Computed values

| compound | space group | case | method | result |
|---|---|---|---|---|
| TaCrN2 | P3m1 | no spin | GGA-PBEsol | volume per atom 11.2 A^3/atom |
| NbWCo<sub>6</sub> | P-6m2, #187 | - | GGA-PBEsol | DOS near E<sub>F</sub> (about ±0.2 eV) 0.987 states/eV per atom; spin polarization P close to the Fermi level 6.33 %; largest on-site spin moment 0.080 Bohr magnetons |